{"compound": "ordered MoS0.5Te1.5", "space_group": "P3m1, trigonal", "system": "V(Te)^0 (site 4 of 6), supercell of 36 atoms", "method": "CAM-B3LYP", "calculated E_LUMO − E_HOMO [eV]": 0.000}